Ru2Ni4Al3Ge3 (I4/mmm) | HSE06 | E_form: -0.53 eV per atom
Ba2Rh2Zn (R-3m), -1.6% biaxial strain in the (0001) plane | r2SCAN | atomic volume: 32.2 Å³ per atom
BaInAu2Zn (I-4m2) | r2SCAN-L | E_form: -0.55 eV per atom
Zr4Si2CN (P-3m1), ε_biax = -2.25% in the (0001) plane, all other strains zero | r2SCAN | average distance from each atom to its closest neighbor: 2.394 Å | minimum distance from Zr to its nearest neighbors: 2.256 Å | longest center-to-vertex distance in the Zr coordination polyhedron: 2.271 Å